Computed values

Calculations on an O atom (bonded to 2 In and 2 Zn at 1.98 to 2.23 Å) in a-InGaZnO (In:Ga:Zn = 4:2:3) (quenched, defect-free, sample ID 2) with LAK on r2SCAN geometries (remark: such values missed their lab check; a learned potential made the glass) yield an oxygen-17 quadrupolar coupling C_Q of 3.34 MHz. With HSE06 on r2SCAN geometries, we obtain for an O atom (bonded to 2 In and 2 Zn at 1.95 to 2.19 Å) in a-InGaZnO (In:Ga:Zn = 3:2:1) (quenched, defect-free, sample ID 1) (remark: such values missed their lab check; a learned potential made the glass) an oxygen-17 quadrupolar coupling C_Q of 1.66 MHz. Calculations on an O atom (neighbours Zn at 1.88 Å (which has 4 O), Zn at 1.96 Å (4 O), Zn at 2.00 Å (3 O), Zn at 2.02 Å (4 O); 3.57 Å from the defect) at an O vacancy holding one H (charge -1; as H on metal; the missing O was bonded to 1 In, 1 Ga and 2 Zn; nearest metals Zn at 1.7 Å, Zn at 1.8 Å, Ga at 1.8 Å, In at 2.6 Å and Zn at 3.3 Å) in a-InGaZnO$_4$ (cooling rate 270 K/ps) with DFT (r2SCAN) (remark: such values missed their lab check; a learned potential made the glass; it may ionize in a larger cell; metals trap two of the electrons, and in HSE06 such forms are almost never as stable as charge +1) yield an oxygen-17 quadrupolar coupling C_Q of 3.58 MHz and a quadrupolar asymmetry of 0.50. With LAK on r2SCAN geometries, we obtain for an O atom (bonded to 2 In and 1 Ga; 2.61 Å from the defect) at an O vacancy holding one H (charge +1; as H on metal; the missing O was bonded to 3 In and 1 Ga; nearest metals In at 2.0 Å, In at 2.2 Å, In at 2.3 Å, Ga at 2.8 Å and Zn at 3.2 Å) in amorphous In-Ga-Zn oxide (In:Ga:Zn = 3:1:2) (remark: such values missed their lab check; a learned potential made the glass) an oxygen-17 quadrupolar coupling C_Q of 4.39 MHz. With LAK on r2SCAN geometries, we obtain for an O atom (bonded to 4 In; 3.86 Å from the defect) at an O vacancy holding one H (charge -1; as H on metal; the missing O was bonded to 1 In and 2 Ga; nearest metals Ga at 1.8 Å, In at 2.0 Å, Ga at 2.7 Å, Ga at 3.0 Å and Ga at 3.5 Å) in amorphous indium-gallium oxide (3:1 In:Ga) (remark: such values missed their lab check; a learned potential made the glass; it may ionize in a larger cell; metals trap two of the electrons, and in HSE06 such forms are almost never as stable as charge +1; the sign means little, as η is near 1) an oxygen-17 quadrupolar coupling C_Q of 1.12 MHz. With LAK on r2SCAN geometries, we obtain for an O atom (bonded to 1 Ga and 3 Zn at 1.83 to 2.00 Å) in a-InGaZnO (In:Ga:Zn = 1:1:2) (quenched, defect-free, sample ID 3) (remark: such values missed their lab check; a learned potential made the glass) an oxygen-17 quadrupolar coupling C_Q of 3.15 MHz. Calculations on an O atom (bonded to 3 In; to 3 In and 1 Zn without the defect; 1.94 Å from the defect) at an O vacancy (charge +2; the missing O was bonded to 4 In; nearest metals In at 1.8 Å, In at 2.3 Å, In at 2.7 Å, In at 2.7 Å and In at 3.4 Å) in amorphous indium-zinc oxide (1:1 In:Zn) with LAK on r2SCAN geometries (remark: such values missed their lab check; a learned potential made the glass; the structure isn't a minimum in HSE06; includes a lasting rearrangement of the glass) yield an oxygen-17 quadrupolar coupling C_Q of 2.87 MHz. Calculations on an O atom (bonded to 3 Ga; 3.50 Å from the defect) at interstitial H (charge -1; as a hydroxyl; nearest metals Ga at 2.4 Å, Ga at 2.6 Å, Ga at 2.7 Å, Ga at 2.8 Å and Ga at 2.9 Å) in a-Ga$_2$O$_3$ with DFT (r2SCAN) (remark: such values missed their lab check; a learned potential made the glass; metals trap two of the electrons, and in HSE06 such forms are almost never as stable as charge +1; includes a lasting rearrangement of the glass) yield an oxygen-17 quadrupolar coupling C_Q of 5.53 MHz and a quadrupolar asymmetry of 0.32. Calculations on an O atom (bonded to 1 In and 3 Zn; 2.65 Å from the defect) at an O vacancy (charge +2; the missing O was bonded to 1 In and 3 Zn; nearest metals Zn at 1.8 Å, Zn at 2.4 Å, Zn at 2.5 Å, Zn at 2.9 Å and In at 3.2 Å) in a-InGaZnO (In:Ga:Zn = 5:1:6) with HSE06 on r2SCAN geometries (remark: such values missed their lab check; a learned potential made the glass) yield an oxygen-17 quadrupolar coupling C_Q of -0.56 MHz. With LAK on r2SCAN geometries, we obtain for an O atom (bonded to 1 In and 2 Ga; 1.64 Å from the defect) at interstitial H (charge -1; as a hydroxyl; nearest metals Ga at 2.5 Å, In at 2.5 Å, Ga at 2.6 Å, Ga at 3.0 Å and Ga at 3.0 Å) in a-InGaZnO (In:Ga:Zn = 2:3:1) (remark: such values missed their lab check; a learned potential made the glass; it may ionize in a larger cell; metals trap two of the electrons, and in HSE06 such forms are almost never as stable as charge +1) an oxygen-17 quadrupolar coupling C_Q of 3.53 MHz. With DFT (r2SCAN), we obtain for an O atom (bonded to 4 In at 2.15 to 2.47 Å) in a-InGaZnO (In:Ga:Zn = 2:1:1) (quenched, defect-free, sample ID 7) (remark: such values missed their lab check; a learned potential made the glass) an oxygen-17 quadrupolar coupling C_Q of -1.50 MHz and a quadrupolar asymmetry of 0.43. With HSE06 on r2SCAN geometries, we obtain for an O atom (bonded to 5 Zn; 3.56 Å from the defect) at interstitial H (charge +1; as a hydroxyl; nearest metals Zn at 2.4 Å, Zn at 2.5 Å, Zn at 2.5 Å, Zn at 2.6 Å and Zn at 2.7 Å) in amorphous In-Zn oxide (In:Zn = 1:5) (remark: such values missed their lab check; a learned potential made the glass; includes a lasting rearrangement of the glass) an oxygen-17 quadrupolar coupling C_Q of 1.42 MHz.